Calculated properties

compound; theory; remark; result
cubic Nb3Au(100) grown on cubic PbTe(100); r²SCAN+rVV10; this method failed a lab check: work of separation; work of separation (WoS) 1.89 J/m²
monoclinic NdPO4(010) grown on cubic Si(111), coincidence cell 2; r²SCAN+rVV10; -; shortest interatomic distance across the interface 1.76 Å
Mg(0001)/single-layer Bi2Se3; r²SCAN+rVV10 with HSE06 band edges; "the sheet didn't stay whole; this method failed a lab check: a barrier's change between two contacts, against spectra"; hole injection barrier 1.74 eV
monoclinic TaTe2(20-1) grown on tetragonal SnO2(100); r²SCAN+rVV10; -; "shortest interatomic distance across the interface 3.01 Å; interface dipole potential -1.27 eV"